First-principles data

Q: What does r2SCAN meta-GGA give for a neutral vacancy on the Sn sublattice (V_Sn) (4-fold site) in CSi3Sn (#8) (30-atom supercell)?
A: The density of states within about 0.4 eV of the Fermi level is 0.191 states/eV per atom.

Q: What does r2SCAN meta-GGA give for Ta substituting for Zr (12-fold site) in Zr3Cu4Si4 (C2/m) (1 in 9)?
A: The lattice constant a is 7.483 Å, the lattice constant b is 13.01 Å, the lattice constant c is 3.892 Å, the mean distance from the doped site to its 12 nearest neighbours is 2.816 Å and the change in volume per atom is -1.006 %.

Q: What does HSEsol give for Se substituting for P (next to 2 Al and 2 In) in In4Al2N3P3 (Cm) (1 in 9)?
A: The density of states within about 0.4 eV of the Fermi level is 0.059 states/eV per atom.

Q: What does HSE06 hybrid DFT give for a (100) slab of AgNi2Sn (~9 Å thick ({0001} of the parent hexagonal lattice), outermost Sn replaced by Sb)?
A: The density of states within about 0.2 eV of the Fermi level is 0.401 states/eV per atom.